DFT results

SevenNet-l3i5 (machine-learned potential) run on Sr3Zr2NbO9 in P-3m1 finished: average volume per atom = 14.4 A^3/atom
DFT (PBE) run on CuAu-I-type NiMn finished: orientationally averaged ρλ figure of merit = 8.503 10⁻¹⁶ Ω m², ρ0λ within the basal plane = 9.871 10⁻¹⁶ Ω m², (ρλ)_c = 6.658 10⁻¹⁶ Ω m²